Computed values

| Crystal | Symmetry | System | Theory | Remark | Result |
|---|---|---|---|---|---|
| zircon (ZrSiO$_4$) | - | F on the O site neighboring N on the O site, charge +1, spin 1/2, about Cs symmetry, nucleus: O with 1 Si at 1.63 Å and 2 Zr at 2.12 to 2.30 Å, 2.78 Å from the atom with the most spin, mean of 2 alike | r2SCAN on HSE06 geometries | in a test radical the isotropic part was over 25% off the all-electron value | ¹⁷O Fermi contact term -11.5 MHz; anisotropic part b of the ¹⁷O hyperfine interaction (A∥ = a$_{iso}$ + 2b) -5.13 MHz |
| o-HfO$_2$ | Pca2$_1$ | Ti on the Hf site neighboring a native O interstitial, charge -1, spin 1/2, about C1 symmetry, nucleus: O with 2 Hf at 2.02 to 2.10 Å and 1 Ti at 2.14 Å, 4.0 Å from the atom with the most spin | hybrid DFT (HSE06) | this charge is never the stable one; the electron may be partly the host's own | ¹⁷O Fermi contact term -5.95 MHz; anisotropic part b of the ¹⁷O hyperfine interaction (A∥ = a$_{iso}$ + 2b) -5.90 MHz; ¹⁷O quadrupole coupling constant 2.56 MHz; nuclear quadrupole coupling asymmetry η 0.73; spin density integrated over the atom's Voronoi cell 0.033 electrons; s-orbital spin population in the atom's PAW sphere 0.001 electrons |
| hafnium zirconium oxide HfZrO$_4$ | Pc | Ga on the Hf site neighboring an O vacancy, polar orthorhombic phase, Hf and Zr in alternate (001) planes, charge +2, spin 1/2, on the O site with 2 Hf and 1 Zr at a mean 2.11 Å, about C1 symmetry, nucleus: O with 1 Ga at 1.93 Å and 2 Zr at 2.12 to 2.25 Å, 2.64 Å from the atom with the most spin | hybrid DFT (HSE06) | - | ¹⁷O Fermi contact term -7.46 MHz; anisotropic part b of the ¹⁷O hyperfine interaction (A∥ = a$_{iso}$ + 2b) -7.08 MHz; ¹⁷O quadrupole coupling constant -2.85 MHz; nuclear quadrupole coupling asymmetry η 0.30; spin density integrated over the atom's Voronoi cell 0.038 electrons; s-orbital spin population in the atom's PAW sphere 0.001 electrons |
| alpha-Al$_2$O$_3$ | - | Ga on the Al site neighboring Ga on the Al site, charge -1, spin 1/2, about C1 symmetry, nucleus: O with 3 Al at 1.81 to 1.93 Å, 2.27 Å from the atom with the most spin | DD-PBE0 on HSE06 geometries | this charge is never the stable one | ¹⁷O Fermi contact term -59.1 MHz; anisotropic part b of the ¹⁷O hyperfine interaction (A∥ = a$_{iso}$ + 2b) -5.93 MHz; ¹⁷O quadrupole coupling constant 2.42 MHz; spin density integrated over the atom's Voronoi cell 0.043 electrons |
| sinoite (Si$_2$N$_2$O) | - | C on the N site neighboring P on the Si site, charge +1, spin 1/2, about C1 symmetry, nucleus: O with 2 Si at 1.61 to 1.63 Å, 2.79 Å from the atom with the most spin | DD-PBE0 on HSE06 geometries | - | ¹⁷O Fermi contact term -0.81 MHz; anisotropic part b of the ¹⁷O hyperfine interaction (A∥ = a$_{iso}$ + 2b) -2.51 MHz; ¹⁷O quadrupole coupling constant -5.25 MHz; spin density integrated over the atom's Voronoi cell 0.013 electrons |
| monoclinic indium gallium zinc oxide InGaZnO$_4$ | P2/m | W on the Ga site, Ga and Zn ordered in rows, charge +2, spin 1/2, about Cs symmetry, nucleus: O with 1 W at 1.93 Å and 3 In at 2.29 to 2.32 Å, 1.93 Å from the atom with the most spin | hybrid DFT (HSE06) | sensitive to the k-mesh | ¹⁷O Fermi contact term -2.00 MHz; anisotropic part b of the ¹⁷O hyperfine interaction (A∥ = a$_{iso}$ + 2b) -9.36 MHz; ¹⁷O quadrupole coupling constant 1.29 MHz; nuclear quadrupole coupling asymmetry η 0.25; spin density integrated over the atom's Voronoi cell 0.062 electrons; integrated p spin density inside the atomic PAW sphere 0.027 electrons |
| monoclinic ZrO$_2$ | - | Ta on the Zr site neighboring an interstitial H atom, charge -1, spin 1/2, about C1 symmetry, nucleus: O with 3 Zr at 2.09 to 2.25 Å, 1 H at 2.17 Å and 1 Ta at 2.17 Å, 2.17 Å from the atom with the most spin | PBEsol on HSE06 geometries | - | ¹⁷O Fermi contact term 2.51 MHz; anisotropic part b of the ¹⁷O hyperfine interaction (A∥ = a$_{iso}$ + 2b) -2.74 MHz; ¹⁷O quadrupole coupling constant -1.52 MHz; spin density integrated over the atom's Voronoi cell 0.029 electrons |
| anatase (TiO$_2$) | - | Co on the Ti site, charge +1, spin 1, about Cs symmetry, nucleus: O with 1 Co at 1.80 Å and 2 Ti at 2.20 to 2.40 Å, 1.8 Å from the atom with the most spin | hybrid DFT (HSE06) | a lower, rearranged state exists | ¹⁷O Fermi contact term -31.8 MHz; anisotropic part b of the ¹⁷O hyperfine interaction (A∥ = a$_{iso}$ + 2b) -63.0 MHz; ¹⁷O quadrupole coupling constant -12.1 MHz; nuclear quadrupole coupling asymmetry η 0.80; spin density integrated over the atom's Voronoi cell 0.925 electrons; s-orbital spin population in the atom's PAW sphere 0.014 electrons |
| β-Ga$_2$O$_3$ | - | C on the O site neighboring Ge on the Ga site, charge 0, spin 1/2, on the Ga site with 4 O at a mean 1.84 Å and the O site with 3 Ga at a mean 1.87 Å, about C1 symmetry, nucleus: O with 1 Ge at 1.79 Å and 2 Ga at 1.98 to 2.03 Å, 2.97 Å from the atom with the most spin | DD-PBE0 on HSE06 geometries | - | ¹⁷O Fermi contact term -8.09 MHz; anisotropic part b of the ¹⁷O hyperfine interaction (A∥ = a$_{iso}$ + 2b) -3.29 MHz; spin density integrated over the atom's Voronoi cell 0.018 electrons |
| rutile GeO2 | P42/mnm | Mn on Ge's site, charge 0, spin 3/2, about D2h symmetry, nucleus: O with 3 Ge at 1.88 to 1.91 Å, 3.93 Å from the atom with the most spin, mean of 8 alike | r2SCAN on HSE06 geometries | in a test radical the isotropic part was over 25% off the all-electron value | ¹⁷O Fermi contact term -0.38 MHz; anisotropic part b of the ¹⁷O hyperfine interaction (A∥ = a$_{iso}$ + 2b) -0.26 MHz |
| α-quartz SiO2 | P3221 | Ir on Si's site, charge -2, spin 1/2, about C1 symmetry, nucleus: O with 1 Si at 1.58 Å and 1 Ir at 1.99 Å, 1.99 Å from the atom with the most spin | r2SCAN on HSE06 geometries | in a test radical the isotropic part was over 25% off the all-electron value | ¹⁷O Fermi contact term -5.12 MHz; anisotropic part b of the ¹⁷O hyperfine interaction (A∥ = a$_{iso}$ + 2b) -14.9 MHz |
| rutile SnO$_2$ | P4$_2$/mnm | N on the O site neighboring Zn on the Sn site, charge -2, spin 1/2, about C2v symmetry, nucleus: O with 2 Sn at 1.98 to 2.00 Å and 1 Zn at 2.14 Å, 2.95 Å from the atom with the most spin, mean of 4 alike | hybrid DFT (HSE06) | - | ¹⁷O Fermi contact term -0.88 MHz; anisotropic part b of the ¹⁷O hyperfine interaction (A∥ = a$_{iso}$ + 2b) -1.30 MHz; spin density integrated over the atom's Voronoi cell 0.005 electrons; integrated p spin density inside the atomic PAW sphere 0.005 electrons |
| cubic Y$_2$O$_3$ | Ia$\bar{3}$ | Ge on the Y site neighboring a native O interstitial, charge 0, spin 1/2, on the Y site with 6 O at a mean 2.28 Å, about C1 symmetry, nucleus: O with 4 Y at 2.24 to 2.38 Å and 1 O at 2.56 Å, 2.56 Å from the atom with the most spin | PBEsol on HSE06 geometries | this charge is never the stable one | ¹⁷O Fermi contact term -11.6 MHz; anisotropic part b of the ¹⁷O hyperfine interaction (A∥ = a$_{iso}$ + 2b) -9.77 MHz; ¹⁷O quadrupole coupling constant -1.33 MHz; spin density integrated over the atom's Voronoi cell 0.060 electrons |
| magnesium oxide MgO | - | N on the O site neighboring Na on the Mg site, charge +1, spin 1/2, about Cs symmetry, nucleus: O with 1 N at 1.46 Å and 4 Mg at 2.01 to 2.26 Å, 1.46 Å from the atom with the most spin | PBEsol on HSE06 geometries | this charge is never the stable one | ¹⁷O Fermi contact term -4.68 MHz; anisotropic part b of the ¹⁷O hyperfine interaction (A∥ = a$_{iso}$ + 2b) -21.5 MHz; ¹⁷O quadrupole coupling constant -12.5 MHz; spin density integrated over the atom's Voronoi cell 0.118 electrons |
| wurtzite ZnO | P63mc | Ag on Zn's site next to Al on Zn's site, charge +1, spin 1/2, about C1 symmetry, nucleus: O with 3 Zn at 1.97 to 1.99 Å and 1 Ag at 2.12 Å, 2.12 Å from the atom with the most spin | hybrid DFT (HSE06) | - | ¹⁷O Fermi contact term -50.5 MHz; anisotropic part b of the ¹⁷O hyperfine interaction (A∥ = a$_{iso}$ + 2b) -44.4 MHz; ¹⁷O quadrupole coupling constant -4.78 MHz; nuclear quadrupole coupling asymmetry η 0.05; spin density integrated over the atom's Voronoi cell 0.268 electrons; s-orbital spin population in the atom's PAW sphere 0.008 electrons |
| antiferrodistortive TiSrO$_3$ | - | Cd on the Ti site, charge -1, spin 1/2, about C1 symmetry, nucleus: O with 1 Ti at 1.81 Å, 1 Cd at 2.14 Å and 4 Sr at 2.58 to 3.04 Å, 5.01 Å from the atom with the most spin | DD-PBE0 on HSE06 geometries | this charge is never the stable one; some of the distortion may be the host's own | ¹⁷O Fermi contact term -4.22 MHz; anisotropic part b of the ¹⁷O hyperfine interaction (A∥ = a$_{iso}$ + 2b) -2.42 MHz; ¹⁷O quadrupole coupling constant -1.52 MHz; spin density integrated over the atom's Voronoi cell 0.013 electrons |
| bixbyite In$_2$O$_3$ | - | Ga on the In site neighboring a native O interstitial, charge +1, spin 1/2, on the In site with 6 O at a mean 2.19 Å, about C1 symmetry, nucleus: O with 3 In at 2.11 to 2.26 Å and 1 Ga at 2.21 Å, 2.61 Å from the atom with the most spin | r2SCAN on HSE06 geometries | in a test radical the isotropic part was over 25% off the all-electron value | ¹⁷O Fermi contact term -3.96 MHz; anisotropic part b of the ¹⁷O hyperfine interaction (A∥ = a$_{iso}$ + 2b) -5.84 MHz |
| hafnon (HfSiO$_4$) | - | F on the O site neighboring an interstitial H atom, charge +1, spin 1/2, about C1 symmetry, nucleus: O with 1 Si at 1.64 Å and 2 Hf at 2.14 to 2.27 Å, 2.19 Å from the atom with the most spin | DD-PBE0 on HSE06 geometries | this charge is never the stable one | ¹⁷O Fermi contact term -24.9 MHz; anisotropic part b of the ¹⁷O hyperfine interaction (A∥ = a$_{iso}$ + 2b) -7.70 MHz; spin density integrated over the atom's Voronoi cell 0.042 electrons |